Simulation summary

SrH2S2, sheet, bilayer, 0° twist, H atop Sr by rVV10 -> theoretical band gap 3.55 eV
orthorhombic Ta2ZrHfCr2C6 in No. 31, superlattice period 2 + 2 by PBEsol (remark: not the ground state) -> magnetic moment per atom 0.32 μB/atom